Simulation summary

Q: What does r²SCAN+rVV10 give for MoS2(0001) [P63/mmc]/ZrO2(111) [Fm-3m]?
A: The work of separation is 0.36 J/m², the shortest distance across is 3.11 Å and the interface dipole is -0.02 eV.

Q: What does r²SCAN give for a ZrAl3/GaN(0001) stack?
A: The interface energy is 0.01 J/m².

Task: estimate the HSE06+SOC result for CdS/CdS0.75Te0.25 on InP(001).
Answer: electron barrier from the first layer into the second 0.016 eV, hole barrier from the first layer into the second -0.754 eV, calculated first layer's gap 2.092 eV and calculated second layer's gap 1.353 eV

Task: estimate the r²SCAN+rVV10 result for Nb(110)/Sc2O3(110).
Answer: spacing 1.94 Å

Q: What does r²SCAN give for Co3Hf deposited on a-ZrO2 (remark: a learned potential made the glass; this method failed a lab check: effective work function on HfO₂)?
A: The effective work function is 4.003 eV.

Task: estimate the r²SCAN+rVV10 result for P63/mmc C(0001) on Fm-3m ZrO2(111) (remark: this method failed a lab check: work of separation).
Answer: work of separation 0.39 J/m²

Q: What does r²SCAN+rVV10 give for LaYO3(110) [Pnma]/BiTaO4(010) [Pnna]?
A: The work of separation is 1.15 J/m², the shortest distance across is 2.17 Å and the interface dipole is -0.83 eV.

Q: What does r²SCAN give for HfW2 on SiGe(001)?
A: The interface energy is 0.40 J/m².

Task: estimate the r²SCAN+rVV10 with HSE06 band edges result for Ag3PO4(110) [P-43n] contacted by CoSi(110) [P213] (remark: this method failed a lab check: a barrier's change between two metals on one substrate).
Answer: electron barrier 0.09 eV and hole barrier 1.68 eV

Task: estimate the r²SCAN result for a Ni2P/Si(001) stack.
Answer: interface energy 0.73 J/m²

Task: estimate the r²SCAN+rVV10 with HSE06 band edges result for the PbSe(100) [Fm-3m]/NiO(100) [Fm-3m] heterojunction.
Answer: valence offset (film less substrate) 1.16 eV

Q: What does r²SCAN+rVV10 give for Ru(10-10) [P63/mmc]/Bi2TeO5(100) [Aem2]?
A: The shortest distance across is 2.03 Å and the interface dipole is 0.82 eV.

Q: What does r²SCAN+rVV10 with dielectric-dependent hybrid r²SCAN band edges give for F-43m BeS(111)B on F-43m BAs(111)A, fit 2 (remark: not checked against measurements)?
A: The valence offset (film less substrate) is -3.28 eV and the conduction offset (film less substrate) is -0.34 eV.

Q: What does r²SCAN give for a TiRe/AlGaAs2(001) stack?
A: The interface energy is 0.25 J/m².

Q: What does r²SCAN+rVV10 with HSE06 band edges give for the TiPtSn(110) [F-43m]/Ca2Nb2O7(110) [Fd-3m] heterojunction?
A: The valence offset (film less substrate) is 2.20 eV and the conduction offset (film less substrate) is 0.48 eV.

Q: What does r²SCAN+rVV10 with HSE06 band edges give for the KMgF3(110) [Pm-3m]/Li3N(10-10) [P6/mmm] heterojunction?
A: The valence offset (film less substrate) is -7.50 eV and the conduction offset (film less substrate) is 0.29 eV.